Simulation summary

Formula, Space group, Case, Method, Remark, Result
a single Mo adatom on Ta(110) with Pb in a quarter of its top layer, -, -, RPBE, "the same calculation in r2SCAN+rVV10 missed its lab check on metal adatoms; the adatom is metastable, as it's lower once it enters or rearranges the surface; the added element's arrangement is assumed", "adatom adsorption energy E_ads (gas-phase atom as zero, negative if bound) -3.919 eV"
adsorbate-free Ge(100) with buckled Ge-Ge dimers in a p(2×2) arrangement, -, "O atom (bonded to H and C, and to Ge of the surface) of intact adsorbed MeOH, adsorption density 0.78 nm⁻²", r2SCAN ΔSCF on r2SCAN+rVV10 geometries, "not checked against measurements; less sure, as electrons probably drifted into a level that the hole pulls down", O 1s BE shift from O bonded to H and C in methanol vapor -0.14 eV; final-state (screening) part of the O 1s shift (relative to O bonded to H and C in gaseous MeOH) -3.07 eV
amorphous In-Ga-Zn oxide (In:Ga:Zn = 10:1:1), -, "In atom (bonded to 5 O at 2.04 to 2.33 Å), defect-free, quenched sample 4", LAK on r2SCAN geometries, "such values missed their lab check, which had only other elements; a learned potential made the glass", C_Q(¹¹⁵In) 172 MHz
InGaZnO4, #10, "silicon atom occupying a gallium lattice site next to an interstitial fluorine atom, Ga and Zn ordered in rows, charge +1, spin 1/2, about C1 symmetry, nucleus: O with 1 Ga at 1.87 Å and 2 Zn at 1.96 to 2.05 Å, 2.25 Å from the atom with the most spin", PBEsol on HSE06 geometries, "a lower, rearranged state exists", isotropic part of the ¹⁷O hyperfine tensor -58.8 MHz; ¹⁷O dipolar hyperfine coupling T (A∥ = a_iso + 2T) -52.6 MHz; quadrupolar coupling constant χ of oxygen-17 -4.04 MHz; ∫(ρ↑ − ρ↓) dV over the atom's Voronoi cell 0.332 electrons
perovskite-phase BaTiO3, -, "single-domain R3m film, (110) orientation, biaxial strain of 0%, a ≤ b in pseudocubic notation, fixed cell at 0 K", r2SCAN+rVV10 with PBEsol's Born charges and ε∞, "this method missed its lab check; the cell is polar, so this may be a frozen ferroelectric's response", "ΔD/(ε_0 ΔE) normal to the film between E = ±1 MV/cm 38.0; field-induced polarization perpendicular to the film at 1 MV/cm, for the stiffer field polarity 3.02 μC cm⁻²; capacitive energy density at 1 MV/cm (E ⊥ film plane, stiffer bias direction) 1.47 J/cm³"
removal of one neutral oxygen atom from gaseous Al(O)H⁻ to leave AlH⁻, -, -, ωB97M-V//ωB97X-D3(BJ), not checked against measurements, D(0 K) 5.96 eV
wurtzite GaN with Gd on 16.7% of the cation sites, -, "(0001) film at 0% biaxial strain, one quasi-random Ga40Gd8N48 cell, uniform polarization reversal through the layered hexagonal structure", DFT (PBEsol), -, "½ΔP on switching, c-axis component 120.6 μC cm⁻²"
reaction Rh(acac)(cod)* → Rh(cyclo[CH2CH2CHCHCH2CHCHCH])(acac)* + H* on Rh(111) precovered with 10.2 Si per nm², -, "1.57 nm² cell, acac: acetylacetonate, cod: 1,5-cyclooctadiene", harmonic transition-state theory on RPBE//rev-vdW-DF2, "a bond is so stretched that an adsorbate may be little more than its pieces; an adsorbed state may be short-lived; the barrier may be far too high, as the path may not begin at the reactant's lowest pose; the surface itself rearranges; only an estimate, as no saddle converged; may be too fast, as any rise to the separated fragments isn't counted", log₁₀ of the forward rate constant k_f (s⁻¹) at 200 °C -1.0; log₁₀ of the forward rate constant k_f (s⁻¹) at 300 °C 1.5; log₁₀ of the forward rate constant k_f (s⁻¹) at 400 °C 3.2
monoclinic ZrO2 (P21/c), -, "on a (001) polar-phase template at +2% epitaxial strain, each phase in its own minimum-energy orientation", HSE06 on r2SCAN+rVV10 geometries, not checked against measurements, ΔE relative to the polar Pca2_1 film -100.4 meV per formula unit
"(OH + H)/GaN(10-10) (1 OH per top Ga site, 1 H per top N site)", -, "etch step *Ga + *OH + HBr(g) → *Ga-Br + H2O(g) (HBr turning OH into H2O), lateral cell size: 0.99 nm²", r2SCAN+rVV10, the saddle covers only a later part of the step; charges from the smooth valence density, Bader charge on the reacting Ga in the TS 1.62 e; Bader charge on the reacting O in the TS -1.34 e; Bader charge on the reacting Br in the TS -0.62 e; Bader charge on the reacting H in the TS 0.64 e
amorphous SiO2 with 4.1 OH per nm², -, "reaction [C2H3O2]* + AlMe3 → Me* + [C2H3O2]AlMe2 (AlMe3 = trimethylaluminium) at a full inhibitor layer of acetic acid (bound by AcOH + OH* → C2H3O2* + H2O; 3.4 per nm²), 1.45 nm² cell", HSE06-D3(BJ)//r2SCAN+rVV10, not checked against measurements; one patch of a glass that a learned potential made; the slab has a lower form, reaction energy from the separated reactants to the adsorbed products -1.93 eV; reaction energy from the separated reactants to the separated products -1.16 eV
gas-phase reaction Fe(dmap)3 → Fe(dmap)2 + dmap, -, dmap: 1-dimethylamino-2-propoxo, ωB97M(2)//PBE0-D3(BJ), not checked against measurements; a ground state's spin is unsure, "bond dissociation enthalpy, ΔH_298 265.3 kJ/mol"
the aqueous reaction H3PO4 + Sc(OH)2(OSc(OH)2(H2O))(H2O) → Sc(OH)2(OP(O)(OH)2)(H2O) + Sc(OH)3(H2O), -, "undissociated molecules at 1 mol/L in pure water, no explicit solvent", ωB97M-V/SMD//B3LYP-D4, checked against only a few measurements, Gibbs free energy of reaction at 25 °C -23.2 kJ/mol; electronic reaction energy ΔE -17.9 kJ/mol
clean RuAl(110) surface, -, "surface Al atom (bonded to 6 Ru and 2 Al, and to O of the adsorbate; level with the adsorbate-free surface's top heavy atom; one of 2 alike) beside reacted H2O2 (split into 2 × OH (on Al and Ru)), adsorption density 1.00 nm⁻²", r2SCAN+rVV10, other products may be lower, smallest bond length d(Al–Ru) 2.48 Å; longest Al–Ru bond length 2.84 Å; length of the shortest aluminum–aluminum bond 2.82 Å; max. Al-Al bond distance 2.94 Å; interatomic distance of the Al-O bond (substrate to adsorbate) 1.83 Å
"Pca2₁ Hf0.5Zr0.5O2 with 12.5% In on cation sites, compensated by vacancies on 3.12% of O sites", -, "0 GPa, one Hf14Zr14In4O62 quasirandom supercell, spatially uniform +P to −P switching, cross-plane oxygen motion through Pbcm", r2SCAN+rVV10, this method missed its lab check; real films switch at far lower fields, "forward intrinsic coercive field (maximum-slope estimate from the switching path) 19.0 MV/cm; ideal coercive field from the steepest point of the switching energy profile, backward 19.5 MV/cm"
clean GaAs(001)-c(4×4)β surface, -, "reaction PH3(g) → PH2* + H* (dissociative adsorption) at the two atoms of one dimer (bare As and bare As), central member of a block of dimers, supercell area 1.28 nm²", RPBE//r2SCAN+rVV10, r2SCAN+rVV10 missed its lab check on barriers, "activation barrier relative to the adsorbed state 1.93 eV; E_TS − E(separated reactants) 2.06 eV; overall barrier height, largest energy difference between any state and a later, higher one 2.06 eV"
MoH(a) → Mo(a) + H(a) dissociation step on the Mo(111) facet, -, -, RPBE//rev-vdW-DF2, -, E_a from the adsorbed reactant 0.27 eV
Cl-elimination step cyclo[C(CH2CH3)(SiCl3)CHCHCHCH]* → cyclo[C(CH2CH3)(SiCl2)CHCHCHCH]* + Cl* on a NiSi(111) slab with Ni/Si termination, -, -, harmonic transition-state theory on r2SCAN+rVV10//rev-vdW-DF2, the same calculation in rev-vdW-DF2 missed its lab check on barriers, log₁₀ of the forward rate constant k_f (s⁻¹) at 200 °C -2.0; log₁₀ of the forward rate constant k_f (s⁻¹) at 300 °C 0.7; log₁₀ of the forward rate constant k_f (s⁻¹) at 400 °C 2.6; log10 of the backward rate constant in site⁻¹ s⁻¹ at 300 °C and unit coverages -11.4; log10 of the reactive sticking probability at 300 °C -1.4
Hf on Mo's site in free-standing monolayer 2H-MoSe2, -, -, HSE06 hybrid DFT, "such sites, shapes and spins missed their lab check", "Bader charge of the Hf atom in charge state -1 1.87 e; net spin magnetic moment (q = -2) 0.0 μ_B; separation between the Hf atom and its closest neighbour, Se, for q = -2 2.61 Å; Bader charge of the Hf atom in charge state -2 1.85 e"
Zr, P63/mmc, "Co migration by the vacancy mechanism, on Zr's site, paired with a vacancy of Zr", RPBE on r2SCAN geometries, not checked against measurements; a lower path may be missing, "E_m (3D) 0.69 eV; highest transition-state energy among the impurity hops, referenced to the ground-state impurity–vacancy complex 0.69 eV"
"SiMe2(NMe2)2 adsorbed on Ru(0001), with a full layer of H in fcc hollows", -, "coverage 0.99 per nm², reacted: SiC6H19N2 (with H from the surface, unbound)", vdW-DF2, not checked against measurements; other products may be lower, "ΔE_ads, reactive, from the gas phase (exothermic < 0) -0.66 eV"
Si40C44H60 model of a-SiC:H at 42 at% H, -, "reaction Si-C + H2 → Si-H + H-C of one molecule with one Si-C bond, site-averaged over 3 representative bonds", PBE0-D3(BJ) on r2SCAN+rVV10 geometries, "barely checked against measurements; the glass is a bond-switching model; probably about 0.2 eV too low, to judge by coupled cluster on molecules", relative TS energy ΔE_TS (w.r.t. the gas-phase reactant and guest-free glass) 2.80 eV; E_act with respect to the molecule's most favorable state next to the bond 2.82 eV
amorphous oxide with a metal composition of In:Ga:Zn = 2:1:1, -, "O atom (bonded to 2 Ga and 1 Zn; to 2 In, 1 Ga and 1 Zn without the defect; 3.60 Å from the defect) at an O vacancy holding one H (charge -1; as H on metal; the missing O was bonded to 2 In and 1 Ga; nearest metals In at 1.9 Å, Ga at 2.1 Å, In at 2.3 Å, Zn at 2.7 Å and Zn at 3.2 Å)", LAK on r2SCAN geometries, "such values missed their lab check; a learned potential made the glass; it may ionize in a larger cell; metals trap two of the electrons, and in HSE06 such forms are almost never as stable as charge +1; the sign means little, as η is near 1", C_Q(¹⁷O) 3.67 MHz
the reaction TiI4* + SiCl3* → TiI3* + SiCl3I* on Si-terminated C54-TiSi2(111), -, -, r2SCAN+rVV10//rev-vdW-DF2, this method puts whole depositions too far uphill, "reaction energy E_rxn, non-interacting separate adsorbates 0.25 eV"
F on O's site in a stack of amorphous HfO2 between TiN(111) electrodes with 5.2 more O per nm², -, "at interface 1, 1.9 Å away from the last atomic plane of the electrode, bonded to 1×Hf and 3×Ti, 8.6×10¹³ cm⁻²", r2SCAN meta-GGA, one site in one model; the defect moves or rebonds away from this site; includes a wider rearrangement of the stack; another form of the defect shifts it differently; only its sign was checked against measurements, "change in electron barrier height, ΔΦ_B,n (positive = higher EWF) 0.45 eV"
amorphous InZnO_x (In/Zn = 1/2), -, "Zn atom (bonded to 5 O; to 4 O without the defect; 3.62 Å from the defect) at an O vacancy (charge 0; the missing O was bonded to 2 In and 3 Zn; nearest metals Zn at 2.0 Å, In at 2.0 Å, Zn at 2.1 Å, In at 2.2 Å and Zn at 2.5 Å)", r2SCAN meta-GGA, not checked against measurements; a learned potential made the glass; it may ionize in a larger cell; with the core hole its sign may differ, "Zn 1s binding energy shift in the initial-state approximation, relative to the Zn mean in the pristine film -0.16 eV; Zn 1s binding energy shift without final-state effects, relative to the same atom in the absence of the defect 0.00 eV"
unsupported (001) nanosheet comprising 6 cationic layers of orthorhombic Pca21-Hf0.5Zr0.5O2, -, "alternating hafnium and zirconium planes, polar direction c, 1 by 2 cell of area 53 Å² in which the positive face gains 3 F⁻ and the negative face has 3 O replaced by F", one-shot HSE06 on r2SCAN+rVV10 orbitals and geometries, "not checked against measurements; includes the effect of the field from its faces' net charge; it may have no barrier to the lower form; rough, as the bare film leaves this phase; only metastable", "ΔE per added surface charge pair vs. the bare slab (HF consumed, H2O released, ΔE < 0 is favorable) -2.197 eV"
"(112) symmetric tilt grain boundary about the [1-10] axis in θ-CuAl2, with Cl replacing Cu", -, 1.21 at/nm² of solute, RPBE, not checked against measurements; may include another fault beside the boundary; a lower structure may exist, "segregation energy relative to the equivalent site in bulk CuAl2 (negative if bound), most stable site -1.62 eV"
Ti + Os system (two neutral atoms in free space), -, "collision: head-on, energy: CM frame, electronic state: lowest found", scalar-relativistic r2SCAN, "not checked against measurements; r2SCAN's free Ti atom has a configuration that isn't the lowest in CCSD(T); lacks spin-orbit coupling, which matters here", minimum interatomic separation R_min in a collision at 1 eV 1.515 Å; minimum interatomic separation R_min in a collision at 3 eV 1.477 Å; minimum interatomic separation R_min in a collision at 10 eV 1.387 Å; minimum interatomic separation R_min in a collision at 30 eV 1.247 Å; minimum interatomic separation R_min in a collision at 100 eV 1.043 Å
solution reaction HF + SiF3(OGe(OH)3) → SiF4 + Ge(OH)4 (solvent: water), -, "1 molar in pure water, molecules treated as undissociated, explicit solvent omitted", PBE0-D3(BJ)/SMD//B3LYP-D4, checked against only a few measurements; the continuum hydrates HF too weakly, Gibbs free energy of reaction at 25 °C -14.6 kJ/mol
Zn(C2H8N2)(OH)(H2O)2⁺ (aq), -, "distorted trigonal bipyramidal, singlet, ligand bound by 2 amine N; ligand, in any protonation state: ethylenediamine", B3LYP-D4/C-PCM with no outer waters, -, harmonic frequency of the highest-energy normal mode 3838 cm-1
H + Ca system (two neutral atoms in free space), -, "ΔE = E_pair − ΣE_atom, lowest electronic state identified", scalar-relativistic PBE0, not checked against measurements, potential energy of interaction with the atoms 0.25 Å apart 351.3 eV; potential energy of interaction with the atoms 0.3 Å apart 247.7 eV; potential energy of interaction with the atoms 0.35 Å apart 178.4 eV; potential energy of interaction with the atoms 0.4 Å apart 130.2 eV; potential energy of interaction with the atoms 0.45 Å apart 96.30 eV; potential energy of interaction with the atoms 0.5 Å apart 72.18 eV